Calculated properties

- TaV3Ge8 (space group Immm): PET-OMat-S (machine-learned potential) frequency of the lowest Γ-point optical mode (negative values denote imaginary frequencies) 105.6 1/cm
- rhombohedral HgCdSTe (space group R3m, no. 160), -2% biaxial strain in the (0001) plane: PET-OMat-S (machine-learned potential) frequency of the lowest Γ-point optical mode (negative values denote imaginary frequencies) 20.21 1/cm
- tetragonal FePd₆Cu (space group P4/mmm, no. 123): PET-OMat-S (machine-learned potential) frequency of the lowest Γ-point optical mode (negative values denote imaginary frequencies) 95.28 1/cm
- tetragonal Cs₃TaSe₄ (space group I4̄2m, no. 121): MACE-MPA-0 (machine-learned potential) frequency of the lowest Γ-point optical mode (negative values denote imaginary frequencies) -27.34 1/cm
- tetragonal YIrAl₆ (space group P4/mmm, no. 123): DFT-r2SCAN frequency of the lowest Γ-point optical mode (negative values denote imaginary frequencies) 53.38 1/cm
- monoclinic ZrWV₂C₄ (space group C2/m, no. 12): PET-OMat-S (machine-learned potential) frequency of the lowest Γ-point optical mode (negative values denote imaginary frequencies) 61.16 1/cm
- hexagonal CoNi₅ (space group P6̄2m, no. 189): DFT-PBEsol frequency of the lowest Γ-point optical mode (negative values denote imaginary frequencies) 154.6 1/cm
- orthorhombic Au₂HgSiS₂Se₂ (space group Fmm2, no. 42): DFT-PBEsol frequency of the lowest Γ-point optical mode (negative values denote imaginary frequencies) -27.85 1/cm
- tetragonal MnAuAg (space group I4mm, no. 107): PET-OMat-S (machine-learned potential) frequency of the lowest Γ-point optical mode (negative values denote imaginary frequencies) 118.5 1/cm
- trigonal ordered SnTe₀.₂₅S₁.₇₅ (space group P3m1, no. 156), +3% biaxial strain in the (0001) plane: r2SCAN+D3(BJ) frequency of the lowest Γ-point optical mode (negative values denote imaginary frequencies) 68.47 1/cm
- monoclinic Co₃PdNi₄ (space group Cm, no. 8): PET-OMat-S (machine-learned potential) frequency of the lowest Γ-point optical mode (negative values denote imaginary frequencies) 91.11 1/cm
- tetragonal Ac₂HfN₂S₂ (space group I4/mmm, no. 139): SevenNet-l3i5+D3(BJ) (machine-learned potential) frequency of the lowest Γ-point optical mode (negative values denote imaginary frequencies) 74.24 1/cm